Calculated properties

## hydroxylated hexagonal La2O3(0001) at a coverage of 10.0 OH per nm², reaction O-H* + O-AlMe2* → (O)2AlMe* + CH4 (later ligand exchange; following O-H* + AlMe3 → O-AlMe2* + CH4; the grafted Al is bonded to one O and one OH of the surface), 1.20 nm² cell
r²SCAN+rVV10 results
remark: other bonds change too
Bader charge of the reacting Al atom at the transition state: 2.50 e
Bader charge of the reacting C atom at the transition state: -0.52 e

## α-cristobalite SiO2(101) with 4.9 single silanols per nm², reaction O-AlMeCl* + H → O-AlCl* + CH4 (ligand's removal by a hydrogen atom; following O-H* + AlMe2Cl → O-AlMeCl* + CH4; the grafted Al is bonded to one O and one OH of the surface), 1.63 nm² cell
r²SCAN+rVV10 results
remark: charges from the smooth valence density
Bader charge of the reacting Al atom at the transition state: 2.21 e
Bader charge of the reacting C atom at the transition state: -0.64 e
Bader charge of the reacting H atom at the transition state: -0.09 e